Within DD-PBE0 on HSE06 geometries, Ta at an interstitial site (Ta_{i}) in diamond cubic elemental silicon (charge +2, spin 3/2, about Td symmetry, nucleus: Ta with 10 Si at 2.49 to 2.79 Å, part of the defect and with the most spin) (remark: sensitive to the k-mesh) is found to have a local spin population from Voronoi analysis of 0.901 electrons.
A native O interstitial (O_{i}) in monoclinic hafnium(IV) oxide (charge +1, spin 1/2, about C1 symmetry, nucleus: Hf with 8 O at 2.04 to 2.77 Å, 2.77 Å from the atom with the most spin) was studied in HSE06 hybrid DFT, where its local spin population from Voronoi analysis equals -0.004 electrons, its atomic p spin population ρ_p (PAW sphere) equals 0.001 electrons and its integrated d spin density inside the atomic PAW sphere equals -0.005 electrons.
Within PBEsol on HSE06 geometries, the Sn-N pair (SnSi–NO) in alpha-quartz silicon(IV) oxide (space group P3_221) (charge 0, spin 1/2, about C1 symmetry, nucleus: Si with 3 O at 1.60 to 1.62 Å and 1 N at 1.71 Å, 1.71 Å from the atom with the most spin) is found to have a local spin population from Voronoi analysis of 0.007 electrons.
Within PBEsol on HSE06 geometries, the vacancy-C pair (VSi–CSi) in 4H-carborundum (4H polytype, charge -1, spin 3/2, on the hexagonal site of Si and the quasi-cubic site of Si, about Cs symmetry, nucleus: Si with 4 C at 1.82 to 1.90 Å, 3.79 Å from the atom with the most spin, mean of 2 alike) is found to have a local spin population from Voronoi analysis of 0.011 electrons.